linear response in r2SCAN gives LaGeH [Cmcm] an electron-phonon coupling constant λ of 0.25.
hybrid DFT (HSE06) gives Pd2KSe3 [R-3m] a theoretical min. direct gap of 1.20 eV.